{"formula": "gray tin (Sn)", "case": "niobium on a lattice site, 1/32 substitution", "xc": "AM05", "density of electronic states g(E) within roughly 0.4 eV on either side of the Fermi level [states/eV per atom]": 0.260}
{"formula": "UNi4Al", "sg": "F-43m", "xc": "DFT-PBEsol", "density of electronic states g(E) within roughly 0.4 eV on either side of the Fermi level [states/eV per atom]": 1.661}
{"formula": "MgZrSb2", "sg": "P-3m1", "xc": "v2-sregTM", "density of electronic states g(E) within roughly 0.4 eV on either side of the Fermi level [states/eV per atom]": 0.343}
{"formula": "Al2CuCr", "sg": "P4/mmm, tetragonal", "xc": "DFT-r2SCAN", "remark": "doubtful: it relaxed to a cell whose proportions differ from the given one's by over 8%", "density of electronic states g(E) within roughly 0.4 eV on either side of the Fermi level [states/eV per atom]": 0.462, "electron spin polarization in an energy window around E_F [%]": 15.66, "max. atomic spin moment m_s [μ_B]": 2.687}